Within HSE06@PBE, a two-dimensional crystal of monoclinic ordered Hf0.5Zr0.5O2 [C2/m] (2 layers) is found to have a calculated smallest direct gap of 6.425 eV.

Within GGA-PBEsol, epsilon-Cu3Sn(100) surface [Pmmn] (6.4 Å film) is found to have a work function of 4.66 eV.

A two-dimensional crystal of CdI2-type FeBr2 (1 layer) was studied in LDA (VWN), where its magnetic moment equals 1.33 μB/atom.

Within GGA-PBE, monoclinic In5GaAl2P6As2 [Cm] is found to have a density of 4.301 g/cm³, a mean distance to the nearest neighbour of 2.489 Å, a lattice constant a of 27.17 Å, a lattice constant b of 4.125 Å, a lattice constant c of 7.149 Å and a β of the conventional cell of 95.07 °.